Simulation summary

Li-Al co-doped wurtzite ZnO with 4.17% Li and 4.17% Al on the cation sites, stress-free, one quasi-random Zn44Li2Al2O48 cell by r²SCAN+rVV10 (remark: not checked against measurements) → static dielectric tensor component ε11 = ε22 at constant strain (3 ∥ c) 8.52, static dielectric tensor component ε33 at fixed strain 9.35
wurtzite ZnO containing 8.33 at.% beryllium relative to total cations, (0001) film at -3% biaxial strain, one quasi-random Zn44Be4O48 cell by r²SCAN+rVV10 (remark: not checked against measurements) → static dielectric tensor component ε11 = ε22 at constant strain (3 ∥ c) 8.24, static dielectric tensor component ε33 at fixed strain 8.87
wurtzite Al0.67Sc0.33N with Gd on 12.5% of the cation sites, stress-free, one quasi-random Al26Sc16Gd6N48 cell by DFT (LDA) → static dielectric tensor component ε11 = ε22 at constant strain (3 ∥ c) 10.98, static dielectric tensor component ε33 at fixed strain 15.82
wurtzite Al0.75Sc0.25N containing 8.33 at.% yttrium relative to total cations, (0001) film at +3% biaxial strain, one quasi-random Al32Sc12Y4N48 cell by DFT (PBEsol) (remark: not checked against measurements) → static dielectric tensor component ε11 = ε22 at constant strain (3 ∥ c) 10.77, static dielectric tensor component ε33 at fixed strain 17.52
wurtzite Al0.75Sc0.25N:Mg (6.25% of cation sites) with compensating N vacancies (2.08% of N sites), stress-free, one quasi-random Al33Sc12Mg3N47 cell by r²SCAN+rVV10 → static dielectric tensor component ε11 = ε22 at constant strain (3 ∥ c) 9.19, static dielectric tensor component ε33 at fixed strain 12.82
Mg-Ta co-doped wurtzite AlN with 16.7% Mg and 8.33% Ta on the cation sites, (0001) film at 0% biaxial strain, one quasi-random Al36Mg8Ta4N48 cell by DFT (PBEsol) (remark: not checked against measurements) → static dielectric tensor component ε11 = ε22 at constant strain (3 ∥ c) 9.06, static dielectric tensor component ε33 at fixed strain 11.14
wurtzite GaN with Mg on 4.17% of the cation sites and O on 4.17% of the anion sites, stress-free, one quasi-random Ga46Mg2N46O2 cell by r²SCAN+rVV10 (remark: not checked against measurements) → static dielectric tensor component ε11 = ε22 at constant strain (3 ∥ c) 9.48, static dielectric tensor component ε33 at fixed strain 10.58
Zn-Si co-doped wurtzite Al0.75Sc0.25N with 4.17% Zn and 4.17% Si on the cation sites, stress-free, one quasi-random Al32Sc12Si2Zn2N48 cell by DFT (r2SCAN) → static dielectric tensor component ε11 = ε22 at constant strain (3 ∥ c) 9.29, static dielectric tensor component ε33 at fixed strain 12.24